Calculated properties

According to r2SCAN-D4//ωB97X-D3(BJ), the gas-phase reaction Mo(CO)4(C5H5N) → Mo(CO)4 + C5H5N (py: pyridine) (remark: not checked against measurements) has a bond dissociation energy (BDE) at 0 K of 1.49 eV.
At the CCSD(T)//ωB97X-D3(BJ) level, the gas-phase dissociation AsCl2(NEt2) → AsCl(NEt2) + Cl (remark: not checked against measurements) shows a bond dissociation energy (BDE) at 0 K of 3.30 eV.
According to B2GP-PLYP-D3(BJ)//ωB97X-D3(BJ), the gas-phase dissociation NbCl5(PMe3) → NbCl4(PMe3) + Cl (remark: not checked against measurements) has a bond dissociation energy (BDE) at 0 K of 3.11 eV.
According to PBE0-D3(BJ)//ωB97X-D3(BJ), the gas-phase dissociation ScCl2(NEt2) → ScCl(NEt2) + Cl (remark: not checked against measurements) has a bond dissociation energy (BDE) at 0 K of 5.25 eV.
At the PBE0-D3(BJ)//ωB97X-D3(BJ) level, the gas-phase dissociation Ti(OMe)4(SMe2) → Ti(OMe)3(SMe2) + OCH3 (remark: not checked against measurements) shows a bond dissociation energy (BDE) at 0 K of 3.75 eV.
According to PBE0-D3(BJ)//ωB97X-D3(BJ), the gas-phase dissociation TaO(OH)(OtBu)2 → TaO(OtBu)2 + OH (remark: not checked against measurements) has a bond dissociation energy (BDE) at 0 K of 5.38 eV.
At the B2GP-PLYP-D3(BJ)//ωB97X-D3(BJ) level, the gas-phase dissociation CrO2(OiPr)2 → CrO(OiPr)2 + O (remark: not checked against measurements; the double hybrid and the other functionals disagree; spin-contaminated) shows a bond dissociation energy (BDE) at 0 K of 6.42 eV.
According to r2SCAN-D4//ωB97X-D3(BJ), the gas-phase dissociation La(OH)(OEt)2 → La(OEt)2 + OH (remark: not checked against measurements) has a bond dissociation energy (BDE) at 0 K of 4.97 eV.
According to r2SCAN-D4//ωB97X-D3(BJ), dissociation of acetylacetonate from Mg(OH)(acac) in the gas phase (acac: acetylacetonato) (remark: not checked against measurements) has a bond dissociation energy (BDE) at 0 K of 5.04 eV.
At the CCSD(T)//ωB97X-D3(BJ) level, the gas-phase dissociation SiCl3(OtBu) → SiCl2(OtBu) + Cl (remark: not checked against measurements) shows a bond dissociation energy (BDE) at 0 K of 4.82 eV.
According to PBE0-D3(BJ)//ωB97X-D3(BJ), the dissociation of gaseous GaCl2(NiPr2) into GaCl2 and NiPr2 (remark: not checked against measurements) has a bond dissociation energy (BDE) at 0 K of 3.00 eV.
According to B2GP-PLYP-D3(BJ)//ωB97X-D3(BJ), the gas-phase dissociation Mn(iPr-amd)2 → Mn(iPr-amd) + iPr-amd (iPr-amd: N,N'-diisopropylacetamidinato) (remark: not checked against measurements) has a bond dissociation energy (BDE) at 0 K of 4.26 eV.